{"formula": "Rh3IrMo4", "sg": "No. 139", "xc": "BLYP", "remark": "doubtful: it includes the strain energy of another functional's geometry", "energy relative to the composition-weighted average of MoIr and MoRh in their P4/mmm forms [meV per atom]": -5.051}